crystal, space group, system, method, remark, result
4H-silicon carbide, #186, "C-site Ca, Wyckoff 2b site, 4-fold coordinated by Si, mean neighbour distance 1.88 Å", DFT-r2SCAN, the spin is unsure, number of singly occupied orbitals in the +4 charge state 0.0; number of singly occupied orbitals in the +3 charge state 1; number of singly occupied orbitals in the +2 charge state 0.0; number of singly occupied orbitals in the +1 charge state 1; number of singly occupied orbitals in the -1 charge state 1; number of singly occupied orbitals in the -2 charge state 0.0
zinc-blende indium antimonide, #216, In-site Ni, r2SCAN+rVV10, -, "number of singly occupied orbitals in the 0 charge state 1; number of singly occupied orbitals in the -1 charge state 2; m_loc(Ni), q = 0, PAW-sphere projection 0.72 Bohr magnetons; m_loc(Ni), q = -1, PAW-sphere projection 0.94 Bohr magnetons"
ceria (CeO2), Fm-3m, interstitial N, DFT-r2SCAN, the spin is unsure; a lower state may be missing, "number of singly occupied orbitals in the +3 charge state 0.0; number of singly occupied orbitals in the +2 charge state 1; number of singly occupied orbitals in the +1 charge state 0.0; number of singly occupied orbitals in the -1 charge state 0.0; number of singly occupied orbitals in the -3 charge state 0.0; m_loc(N), q = +2, PAW-sphere projection 0.35 Bohr magnetons"
2H-molybdenum ditelluride, #194, Te-site As, r2SCAN+rVV10, -, "number of singly occupied orbitals in the 0 charge state 1; number of singly occupied orbitals in the -1 charge state 0.0; m_loc(As), q = 0, PAW-sphere projection 0.08 Bohr magnetons"
ZnTe, F-43m, interstitial W, r2SCAN+rVV10, the spin is unsure; a lower state may be missing, "number of singly occupied orbitals in the +3 charge state 3; number of singly occupied orbitals in the +2 charge state 2; number of singly occupied orbitals in the +1 charge state 1; number of singly occupied orbitals in the 0 charge state 0.0; m_loc(W), q = +3, PAW-sphere projection 2.32 Bohr magnetons; m_loc(W), q = +2, PAW-sphere projection 1.55 Bohr magnetons"
CuAu-ordered GaAlAs2, P-4m2, "Mo on Al's site, an ordered alloy", DFT-r2SCAN, the spin is unsure, "number of singly occupied orbitals in the +1 charge state 2; number of singly occupied orbitals in the -1 charge state 0.0; m_loc(Mo), q = +1, PAW-sphere projection 1.71 Bohr magnetons"
α-alumina, -, O-site Se, DFT-r2SCAN, -, number of singly occupied orbitals in the +6 charge state 0.0; number of singly occupied orbitals in the +5 charge state 1; number of singly occupied orbitals in the +4 charge state 0.0; number of singly occupied orbitals in the +2 charge state 0.0; number of singly occupied orbitals in the +1 charge state 1; number of singly occupied orbitals in the 0 charge state 0.0
sinoite (disilicon dinitride oxide), -, Si-site Ir, DFT-r2SCAN, the spin is unsure, number of singly occupied orbitals in the +2 charge state 1; number of singly occupied orbitals in the +1 charge state 0.0; number of singly occupied orbitals in the 0 charge state 1; number of singly occupied orbitals in the -2 charge state 1; number of singly occupied orbitals in the -3 charge state 2; number of singly occupied orbitals in the -4 charge state 1
ordered Hf₀.₅Zr₀.₅O₂, #65, interstitial Na, DFT-r2SCAN, a lower state may be missing, number of singly occupied orbitals in the +1 charge state 0.0; number of singly occupied orbitals in the 0 charge state 1
2H-MoSe2, P63/mmc, Ge on Mo's site, r2SCAN+rVV10, the spin is unsure, "number of singly occupied orbitals in the +1 charge state 1; number of singly occupied orbitals in the 0 charge state 2; number of singly occupied orbitals in the -1 charge state 1; number of singly occupied orbitals in the -2 charge state 0.0; m_loc(Ge), q = +1, PAW-sphere projection 0.00 Bohr magnetons; m_loc(Ge), q = 0, PAW-sphere projection -0.01 Bohr magnetons"
bixbyite indium oxide, #206, interstitial Ru, DFT-r2SCAN, the spin is unsure; a lower state may be missing, "number of singly occupied orbitals in the +5 charge state 3; number of singly occupied orbitals in the +4 charge state 2; number of singly occupied orbitals in the +3 charge state 1; number of singly occupied orbitals in the +2 charge state 0.0; m_loc(Ru), q = +5, PAW-sphere projection 1.94 Bohr magnetons; m_loc(Ru), q = +4, PAW-sphere projection 1.48 Bohr magnetons"
HfO2, Pca21, interstitial Co, DFT-r2SCAN, a lower state may be missing, "number of singly occupied orbitals in the +3 charge state 0.0; number of singly occupied orbitals in the +1 charge state 2; number of singly occupied orbitals in the 0 charge state 1; number of singly occupied orbitals in the -1 charge state 0.0; m_loc(Co), q = +1, PAW-sphere projection 1.80 Bohr magnetons; m_loc(Co), q = 0, PAW-sphere projection 1.24 Bohr magnetons"
2H-molybdenum disulfide, -, Mo-site Sn, r2SCAN+rVV10, the spin is unsure, "number of singly occupied orbitals in the -1 charge state 1; number of singly occupied orbitals in the -2 charge state 0.0; m_loc(Sn), q = -1, PAW-sphere projection 0.01 Bohr magnetons"